We ran HSE06 hybrid DFT on IrPaLi2O6 (R-3, #148) and found that its calculated E_gap is 1.39 eV.
When ordered Ba0.2Sr0.8O (C2/m, #12) is calculated with HSE06 hybrid DFT, the calculated E_gap is 4.40 eV.
When SmSI (R-3m, #166) is calculated with HSE06 hybrid DFT (remark: 4f levels left out), the calculated E_gap is 3.29 eV.
When PuKCl5 (C2/c, #15) is calculated with r2SCAN+rVV10, the calculated E_gap is 0.96 eV.
When Y4LaAs5 (C2/m, #12) is calculated with HSE06 hybrid DFT, the calculated E_gap is 0.00 eV.
We ran HSE06 hybrid DFT on RbCaMnCl6 (C2) and found that its calculated E_gap is 1.94 eV.
We ran r2SCAN meta-GGA on ZnAg3Y (P21/m, #11) and found that its calculated E_gap is 0.00 eV.
We ran HSE06 hybrid DFT on ThCe3O8 (Pm-3m, #221) and found that its calculated E_gap is 3.30 eV.
When ordered AmSe1.75S0.25 (P1, #1) is calculated with HSE06 hybrid DFT, the calculated E_gap is 0.00 eV.
When AlCoMg14O16 (P4/mmm, #123) is calculated with HSE06 hybrid DFT, the calculated E_gap is 1.88 eV.
We ran HSE06 hybrid DFT on cubic TbH3 (remark: 4f levels left out) and found that its calculated E_gap is 0.00 eV.
When Zn2Cu2Ca3Si4 (Immm, #71) is calculated with r2SCAN meta-GGA, the calculated E_gap is 0.00 eV.
When Hf2MnLi2Se6 (C2/m, #12) is calculated with HSE06 hybrid DFT, the calculated E_gap is 1.76 eV.
When RuSrSi (P4/nmm, #129) is calculated with HSE06 hybrid DFT, the calculated E_gap is 0.00 eV.
We ran HSE06 hybrid DFT on TbWO4Br (P-1) (remark: 4f levels left out) and found that its calculated E_gap is 3.68 eV.
When Ni2GeP (Pbcm, #57) is calculated with r2SCAN meta-GGA, the calculated E_gap is 0.00 eV.
When Cu4Mg9Y11 (Cmmm, #65) is calculated with r2SCAN meta-GGA, the calculated E_gap is 0.00 eV.
When Cu3Mo4Y2C3 (C2/c, #15) is calculated with r2SCAN meta-GGA, the calculated E_gap is 0.00 eV.
We ran HSE06 hybrid DFT on LiGe3SbTe5 (R3m) and found that its calculated E_gap is 1.02 eV.
When RbN2H6Cl (Ibam, #72) is calculated with HSE06 hybrid DFT, the calculated E_gap is 6.09 eV.
We ran HSE06 hybrid DFT on Bi3O2(PO4)2 (P-1) and found that its calculated E_gap is 1.06 eV.
When PuB3H12 (Fm-3c, #226) is calculated with HSE06 hybrid DFT, the calculated E_gap is 3.20 eV.
We ran HSE06 hybrid DFT on Ta7Se12 (C2/m, #12) and found that its calculated E_gap is 0.00 eV.
When C8H10N14O4 (P-1, #2) is calculated with HSE06 hybrid DFT, the calculated E_gap is 2.89 eV.